Relaxed structures from a DFT study of the etch step (*Ge)2(*GeI)GeI + HF(g) → (*Ge)2(*GeI)GeF + HI(g) (HF replacing I) on Ge(100)-(2×1), with one I on each dimer atom

They can include metastable forms and reference structures, such as a clean host or a free molecule. Learned potentials proposed many of the starting structures, and made any amorphous part.

A slab (FGe56H17I8), relaxed in r2SCAN+rVV10 with the first 32 atoms held:
82
Lattice="11.3135 0 0 0 11.3135 0 0 0 27.5" pbc="T T F"
H 3.677 0.849 6.007
H 9.331 0.846 6
H 4.808 1.98 6.007
H 10.467 1.982 6
H 0.846 3.674 6
H 6.505 3.677 6.007
H 1.982 4.811 6
H 7.637 4.808 6.007
H 3.674 6.503 6
H 9.334 6.505 6.007
H 4.811 7.639 6
H 10.465 7.637 6.007
H 0.849 9.334 6.007
H 6.503 9.331 6
H 1.98 10.465 6.007
H 7.639 10.467 6
Ge 2.828 0 6.937
Ge 8.485 0 6.937
Ge 0 2.828 6.937
Ge 5.657 2.828 6.937
Ge 2.828 5.657 6.937
Ge 8.485 5.657 6.937
Ge 0 8.485 6.937
Ge 5.657 8.485 6.937
Ge 1.414 1.414 8.352
Ge 7.071 1.414 8.352
Ge 4.243 4.243 8.352
Ge 9.899 4.243 8.352
Ge 1.414 7.071 8.352
Ge 7.071 7.071 8.352
Ge 4.243 9.899 8.352
Ge 9.899 9.899 8.352
Ge 11.293 0.021 9.742
Ge 5.637 5.677 9.75
Ge 8.506 2.808 9.77
Ge 2.809 2.854 9.759
Ge 0.021 5.637 9.755
Ge 2.853 8.461 9.772
Ge 8.46 8.504 9.759
Ge 5.676 11.292 9.755
Ge 4.25 1.419 11.088
Ge 7.061 4.252 11.096
Ge 9.894 7.063 11.087
Ge 1.402 9.911 11.082
Ge 9.914 1.399 11.243
Ge 1.424 4.26 11.247
Ge 7.053 9.889 11.247
Ge 4.26 7.053 11.256
Ge 2.819 0.018 12.445
Ge 11.296 8.495 12.444
Ge 5.654 2.837 12.475
Ge 8.477 5.66 12.474
Ge 0.02 2.828 12.684
Ge 2.844 5.656 12.725
Ge 5.659 8.47 12.725
Ge 8.486 11.294 12.684
Ge 1.503 1.377 14.01
Ge 7.033 1.476 13.977
Ge 9.838 4.281 13.976
Ge 1.361 7.183 13.971
Ge 9.938 9.81 14.01
Ge 4.132 9.953 13.971
Ge 4.306 4.152 14.062
Ge 7.163 7.008 14.062
Ge 5.192 0.452 15.179
Ge 10.863 6.122 15.179
Ge 0.463 10.852 15.203
Ge 3.416 2.228 15.335
Ge 7.996 3.319 15.296
Ge 6.228 5.086 15.253
F 4.159 7.154 15.278
Ge 9.087 7.898 15.334
Ge 2.226 9.089 15.278
H 4.354 6.957 16.196
I 0.505 5.195 17.319
I 6.123 10.816 17.321
I 10.998 0.309 17.459
I 5.592 5.714 17.67
I 3.158 2.425 17.843
I 8.33 2.992 17.776
I 8.882 8.15 17.843
I 2.566 8.752 17.77

A slab (FGe56H17I8), relaxed in r2SCAN+rVV10 with the first 32 atoms held:
82
Lattice="11.3135 0 0 0 11.3135 0 0 0 27.5" pbc="T T F"
H 3.677 0.849 6.007
H 9.331 0.846 6
H 4.808 1.98 6.007
H 10.467 1.982 6
H 0.846 3.674 6
H 6.505 3.677 6.007
H 1.982 4.811 6
H 7.637 4.808 6.007
H 3.674 6.503 6
H 9.334 6.505 6.007
H 4.811 7.639 6
H 10.465 7.637 6.007
H 0.849 9.334 6.007
H 6.503 9.331 6
H 1.98 10.465 6.007
H 7.639 10.467 6
Ge 2.828 0 6.937
Ge 8.485 0 6.937
Ge 0 2.828 6.937
Ge 5.657 2.828 6.937
Ge 2.828 5.657 6.937
Ge 8.485 5.657 6.937
Ge 0 8.485 6.937
Ge 5.657 8.485 6.937
Ge 1.414 1.414 8.352
Ge 7.071 1.414 8.352
Ge 4.243 4.243 8.352
Ge 9.899 4.243 8.352
Ge 1.414 7.071 8.352
Ge 7.071 7.071 8.352
Ge 4.243 9.899 8.352
Ge 9.899 9.899 8.352
Ge 2.803 2.854 9.746
Ge 2.852 8.461 9.746
Ge 11.29 0.026 9.766
Ge 8.503 2.812 9.753
Ge 0.012 5.639 9.769
Ge 5.644 5.675 9.77
Ge 8.469 8.501 9.753
Ge 5.682 11.286 9.763
Ge 4.236 1.423 11.069
Ge 7.09 4.243 11.109
Ge 9.887 7.077 11.112
Ge 1.42 9.888 11.075
Ge 1.409 4.231 11.245
Ge 4.242 7.082 11.245
Ge 7.088 9.884 11.249
Ge 9.883 1.43 11.251
Ge 2.83 0 12.429
Ge 5.658 2.816 12.448
Ge 8.491 5.658 12.513
Ge 0.006 8.495 12.463
Ge 11.295 2.838 12.718
Ge 2.821 5.661 12.68
Ge 5.671 8.477 12.712
Ge 8.488 11.31 12.708
Ge 1.447 1.305 13.971
Ge 6.979 1.457 14.006
Ge 4.301 4.178 13.966
Ge 1.335 7.118 13.994
Ge 9.986 9.847 14.017
Ge 4.203 10 13.976
Ge 9.865 4.343 14.078
Ge 7.114 6.985 14.067
Ge 3.28 2.33 15.162
Ge 8 3.288 15.234
Ge 2.375 8.971 15.173
Ge 5.078 0.581 15.313
Ge 6.17 5.038 15.298
Ge 8.978 8.012 15.257
Ge 0.579 10.728 15.315
Ge 10.801 6.263 15.369
F 8.531 5.674 17.093
I 2.213 3.089 17.311
I 3.477 8.316 17.34
I 8.94 2.362 17.383
I 8.03 8.976 17.388
H 7.774 5.598 17.66
I 5.379 0.471 17.822
I 5.525 5.11 17.796
I 0.173 6.25 17.805
I 0.298 10.9 17.821

A slab (FGe56H17I8), relaxed in r2SCAN+rVV10 with the first 32 atoms held:
82
Lattice="11.3135 0 0 0 11.3135 0 0 0 27.5" pbc="T T F"
H 3.677 0.849 6.007
H 9.331 0.846 6
H 4.808 1.98 6.007
H 10.467 1.982 6
H 0.846 3.674 6
H 6.505 3.677 6.007
H 1.982 4.811 6
H 7.637 4.808 6.007
H 3.674 6.503 6
H 9.334 6.505 6.007
H 4.811 7.639 6
H 10.465 7.637 6.007
H 0.849 9.334 6.007
H 6.503 9.331 6
H 1.98 10.465 6.007
H 7.639 10.467 6
Ge 2.828 0 6.937
Ge 8.485 0 6.937
Ge 0 2.828 6.937
Ge 5.657 2.828 6.937
Ge 2.828 5.657 6.937
Ge 8.485 5.657 6.937
Ge 0 8.485 6.937
Ge 5.657 8.485 6.937
Ge 1.414 1.414 8.352
Ge 7.071 1.414 8.352
Ge 4.243 4.243 8.352
Ge 9.899 4.243 8.352
Ge 1.414 7.071 8.352
Ge 7.071 7.071 8.352
Ge 4.243 9.899 8.352
Ge 9.899 9.899 8.352
Ge 11.293 0.019 9.749
Ge 0.02 5.637 9.748
Ge 5.637 5.677 9.749
Ge 5.677 11.294 9.749
Ge 2.807 2.85 9.767
Ge 8.506 2.807 9.767
Ge 2.849 8.464 9.766
Ge 8.464 8.506 9.767
Ge 4.25 1.406 11.089
Ge 7.064 4.253 11.088
Ge 9.91 7.063 11.089
Ge 1.405 9.905 11.089
Ge 9.91 1.402 11.248
Ge 1.401 4.253 11.248
Ge 4.254 7.061 11.247
Ge 7.06 9.911 11.248
Ge 5.656 2.831 12.458
Ge 8.489 5.656 12.46
Ge 0.001 8.483 12.463
Ge 2.828 11.311 12.458
Ge 8.485 -0.001 12.706
Ge 11.311 2.828 12.705
Ge 2.823 5.661 12.703
Ge 5.656 8.486 12.704
Ge 1.504 1.368 14.002
Ge 7.026 1.506 14.003
Ge 4.286 4.158 14.003
Ge 9.808 4.286 14.011
Ge 7.167 7.031 14.002
Ge 1.368 7.162 14.014
Ge 9.944 9.807 14.007
Ge 4.145 9.939 14.007
Ge 5.183 0.47 15.192
Ge 6.137 5.184 15.189
Ge 10.841 6.125 15.212
Ge 0.474 10.84 15.201
Ge 3.408 2.253 15.308
Ge 7.909 3.4 15.325
Ge 9.064 7.909 15.326
Ge 2.251 9.06 15.335
I 10.893 0.429 17.372
I 0.376 5.289 17.424
I 5.278 6.11 17.372
I 6.068 10.895 17.372
I 3.137 2.481 17.821
I 8.14 3.153 17.826
I 8.809 8.182 17.821
I 2.502 8.788 17.828
H 3.207 4.987 18.984
F 2.878 5.394 19.754

A slab (FGe56H16I7), relaxed in r2SCAN+rVV10 with the first 32 atoms held:
80
Lattice="11.3135 0 0 0 11.3135 0 0 0 27.5" pbc="T T F"
H 3.677 0.848 6.007
H 9.331 0.846 6
H 4.808 1.98 6.007
H 10.467 1.982 6
H 0.846 3.674 6
H 6.505 3.677 6.007
H 1.982 4.811 6
H 7.637 4.808 6.007
H 3.674 6.503 6
H 9.334 6.505 6.007
H 4.811 7.639 6
H 10.465 7.637 6.007
H 0.848 9.334 6.007
H 6.503 9.331 6
H 1.98 10.465 6.007
H 7.639 10.467 6
Ge 2.828 0 6.937
Ge 8.485 0 6.937
Ge 0 2.828 6.937
Ge 5.657 2.828 6.937
Ge 2.828 5.657 6.937
Ge 8.485 5.657 6.937
Ge 0 8.485 6.937
Ge 5.657 8.485 6.937
Ge 1.414 1.414 8.352
Ge 7.071 1.414 8.352
Ge 4.243 4.243 8.352
Ge 9.899 4.243 8.352
Ge 1.414 7.071 8.352
Ge 7.071 7.071 8.352
Ge 4.243 9.899 8.352
Ge 9.899 9.899 8.352
Ge 11.292 0.022 9.761
Ge 2.808 2.848 9.754
Ge 8.511 2.803 9.756
Ge 0.019 5.635 9.761
Ge 5.639 5.675 9.758
Ge 2.843 8.472 9.759
Ge 8.466 8.505 9.755
Ge 5.679 11.295 9.761
Ge 4.243 1.42 11.091
Ge 7.079 4.235 11.086
Ge 9.894 7.071 11.091
Ge 1.41 9.906 11.101
Ge 1.407 4.227 11.244
Ge 4.239 7.075 11.234
Ge 7.086 9.907 11.245
Ge 9.9 1.414 11.256
Ge 2.823 0.018 12.469
Ge 5.667 2.826 12.461
Ge 8.488 5.647 12.461
Ge 11.297 8.491 12.468
Ge 8.497 0.002 12.725
Ge -0.001 2.817 12.725
Ge 2.821 5.651 12.674
Ge 5.663 8.493 12.675
Ge 7.005 1.479 14.028
Ge 4.296 4.18 13.976
Ge 9.835 4.309 14.027
Ge 7.135 7.018 13.976
Ge 1.338 7.121 13.974
Ge 4.194 9.977 13.975
Ge 1.475 1.332 14.054
Ge 9.983 9.839 14.052
Ge 6.178 5.137 15.212
Ge 2.379 8.936 15.218
Ge 5.121 0.526 15.278
Ge 3.361 2.329 15.255
Ge 7.952 3.363 15.275
Ge 10.788 6.194 15.277
Ge 8.985 7.955 15.254
Ge 0.587 10.727 15.324
F 5.791 5.524 16.867
I 3.318 8.001 17.359
I 2.959 3.127 17.602
I 8.185 8.358 17.6
I 5.547 0.032 17.704
I 8.43 2.888 17.696
I 11.281 5.773 17.703
I 0.117 11.196 17.751

A slab (FGe56H16I7), relaxed in r2SCAN+rVV10 with the first 32 atoms held:
80
Lattice="11.3135 0 0 0 11.3135 0 0 0 27.5" pbc="T T F"
H 3.677 0.849 6.007
H 9.331 0.846 6
H 4.808 1.98 6.007
H 10.467 1.982 6
H 0.846 3.674 6
H 6.505 3.677 6.007
H 1.982 4.811 6
H 7.637 4.808 6.007
H 3.674 6.503 6
H 9.334 6.505 6.007
H 4.811 7.639 6
H 10.465 7.637 6.007
H 0.849 9.334 6.007
H 6.503 9.331 6
H 1.98 10.465 6.007
H 7.639 10.467 6
Ge 2.828 0 6.937
Ge 8.485 0 6.937
Ge 0 2.828 6.937
Ge 5.657 2.828 6.937
Ge 2.828 5.657 6.937
Ge 8.485 5.657 6.937
Ge 0 8.485 6.937
Ge 5.657 8.485 6.937
Ge 1.414 1.414 8.352
Ge 7.071 1.414 8.352
Ge 4.243 4.243 8.352
Ge 9.899 4.243 8.352
Ge 1.414 7.071 8.352
Ge 7.071 7.071 8.352
Ge 4.243 9.899 8.352
Ge 9.899 9.899 8.352
Ge 11.293 0.021 9.759
Ge 2.808 2.849 9.756
Ge 8.511 2.802 9.755
Ge 0.017 5.635 9.759
Ge 5.639 5.675 9.756
Ge 2.842 8.47 9.759
Ge 8.466 8.506 9.755
Ge 5.678 11.296 9.758
Ge 4.245 1.42 11.091
Ge 7.078 4.235 11.084
Ge 9.893 7.069 11.09
Ge 1.406 9.903 11.102
Ge 1.405 4.231 11.244
Ge 4.24 7.073 11.233
Ge 7.083 9.908 11.243
Ge 9.902 1.413 11.255
Ge 2.823 0.017 12.466
Ge 5.667 2.828 12.461
Ge 8.487 5.646 12.461
Ge 11.293 8.489 12.471
Ge 8.494 0.002 12.723
Ge 11.311 2.82 12.724
Ge 2.821 5.652 12.676
Ge 5.66 8.493 12.674
Ge 1.478 1.338 14.05
Ge 7.008 1.483 14.027
Ge 4.293 4.179 13.978
Ge 9.828 4.304 14.03
Ge 7.134 7.02 13.976
Ge 1.338 7.123 13.979
Ge 4.187 9.973 13.977
Ge 9.974 9.835 14.052
Ge 6.167 5.145 15.209
Ge 2.364 8.948 15.23
Ge 5.127 0.522 15.268
Ge 3.367 2.325 15.263
Ge 7.939 3.372 15.287
Ge 10.789 6.186 15.271
Ge 8.985 7.947 15.265
Ge 0.571 10.741 15.313
F 5.76 5.551 16.854
I 3.245 8.068 17.416
I 3 3.086 17.629
I 8.212 8.3 17.63
I 5.607 0.003 17.676
I 8.374 2.939 17.724
I 11.307 5.712 17.679
I 0.054 11.245 17.723
